{"formula": "IrTlTeO6", "sg": "Imma, #74", "xc": "r²SCAN", "total spin moment (SOC included) [μB per formula unit]": 0.07}